r2SCAN run on Ag2ZnPbS4 (#82), -1.5% biaxial strain in (001), no Poisson relaxation finished: average nearest-neighbour interatomic distance = 2.391 Å, minimum distance from Ag to its nearest neighbors = 2.512 Å, longest center-to-vertex distance in the Ag coordination polyhedron = 2.515 Å
HSE06 run on InAl5As3Sb3 (#156), -1.5% biaxial strain in (11-20), no Poisson relaxation finished: average nearest-neighbour interatomic distance = 2.523 Å, minimum distance from Sb to its nearest neighbors = 2.598 Å, longest center-to-vertex distance in the Sb coordination polyhedron = 2.633 Å
HSE06 run on BaAuO2 (#12), in the CaAuO2 lattice finished: average nearest-neighbour interatomic distance = 2.084 Å, average Ba-site bond length (6 nearest neighbors) = 2.486 Å
r2SCAN run on CsAlSe2 (#40), in the CsAlTe2 lattice finished: average nearest-neighbour interatomic distance = 2.786 Å, average Se-site bond length (2 nearest neighbors) = 2.442 Å
HSE06 run on Sr2Li2HfSe5 (#12), -1.5% biaxial strain in (001), no Poisson relaxation finished: average nearest-neighbour interatomic distance = 2.639 Å, minimum distance from Sr to its nearest neighbors = 3.043 Å, longest center-to-vertex distance in the Sr coordination polyhedron = 3.285 Å
r2SCAN run on Ag3In (P63/mmc), on the lattice of Pd3In finished: average nearest-neighbour interatomic distance = 2.809 Å, average Ag-site bond length (12 nearest neighbors) = 2.828 Å
r2SCAN+rVV10 run on Pd2Se2IBr3 (Pm), on the lattice of Pd2Te2IBr3 finished: average nearest-neighbour interatomic distance = 2.612 Å, d_avg (Se site to first-shell neighbours) = 2.617 Å
r2SCAN run on Cu3Ni (#25), in the Cu3Al lattice finished: average nearest-neighbour interatomic distance = 2.527 Å, average Ni-site bond length (12 nearest neighbors) = 2.583 Å
r2SCAN run on YScCO (#186), in the YAlCO lattice finished: average nearest-neighbour interatomic distance = 2.057 Å, d_avg (Sc site to first-shell neighbours) = 1.947 Å
HSE06 run on LiSrAs (#129), in the LiSrP lattice finished: average nearest-neighbour interatomic distance = 2.787 Å, average As-site bond length (4 nearest neighbors) = 2.635 Å
r2SCAN run on Sr2MgAlIn2 (#8), under uniaxial strain of +2.25% in the [010] direction, other dimensions fixed finished: average nearest-neighbour interatomic distance = 3.082 Å, minimum distance from Sr to its nearest neighbors = 3.440 Å, longest center-to-vertex distance in the Sr coordination polyhedron = 4.351 Å
HSE06 run on Fr2MoOI5 (#107), under uniaxial strain of -4.5% in the [110] direction, other dimensions fixed (remark: not the ground state) finished: average nearest-neighbour interatomic distance = 2.839 Å, minimum distance from Fr to its nearest neighbors = 4.067 Å, longest center-to-vertex distance in the Fr coordination polyhedron = 4.210 Å
r2SCAN run on SrB2O4 (#66), in the CaB2O4 lattice finished: average nearest-neighbour interatomic distance = 1.600 Å, average Sr-site bond length (8 nearest neighbors) = 2.470 Å
HSE06 run on CuAl2AsS2 (#119), in the CuGa2AsS2 lattice finished: average nearest-neighbour interatomic distance = 2.339 Å, average Al-site bond length (4 nearest neighbors) = 2.368 Å
HSE06 run on CsTaN2 (#227), in the CsVN2 lattice finished: average nearest-neighbour interatomic distance = 2.201 Å, average Ta-site bond length (4 nearest neighbors) = 1.791 Å
r2SCAN run on Zr3V3Au2 (R32) finished: average nearest-neighbour interatomic distance = 2.663 Å, lattice parameter a = 7.247 Å, lattice constant c = 9.279 Å, average distance from V to its 14 nearest neighbors = 3.011 Å, average distance from Zr to its 14 nearest neighbors = 3.044 Å
PBEsol run on Sn3Si7 (#160), in the Ge3Si7 lattice finished: average nearest-neighbour interatomic distance = 2.310 Å, average Sn-site bond length (4 nearest neighbors) = 2.475 Å
r2SCAN run on YScCu6 (P4/mmm), on the lattice of YScZn6 finished: average nearest-neighbour interatomic distance = 2.736 Å, d_avg (Cu site to first-shell neighbours) = 2.956 Å
r2SCAN run on SnSi3 (#156), in the GeSi3 lattice finished: average nearest-neighbour interatomic distance = 2.325 Å, average Sn-site bond length (4 nearest neighbors) = 2.454 Å
r2SCAN run on Ru2Al3 (I4/mmm), +3.38% shear strain between [100] and [001] finished: average nearest-neighbour interatomic distance = 2.519 Å, minimum distance from Al to its nearest neighbors = 2.497 Å, longest center-to-vertex distance in the Al coordination polyhedron = 3.079 Å
r2SCAN run on Hf3Cu (#123), in the Hf3Pd lattice finished: average nearest-neighbour interatomic distance = 2.909 Å, average Cu-site bond length (12 nearest neighbors) = 2.969 Å
PBEsol run on FeO (P42/mmc), on the lattice of CuO finished: average nearest-neighbour interatomic distance = 1.930 Å, average Fe-site bond length (4 nearest neighbors) = 1.930 Å
r2SCAN run on w-BN (#186), +3.38% shear deformation between [1-100] and [11-20] finished: average nearest-neighbour interatomic distance = 1.545 Å, minimum distance from N to its nearest neighbors = 1.545 Å, longest center-to-vertex distance in the N coordination polyhedron = 1.578 Å
r2SCAN run on TlHF2 (#166), under uniaxial strain of +1% in the [0001] direction, other dimensions fixed finished: average nearest-neighbour interatomic distance = 1.556 Å, minimum distance from Tl to its nearest neighbors = 2.808 Å, longest center-to-vertex distance in the Tl coordination polyhedron = 2.808 Å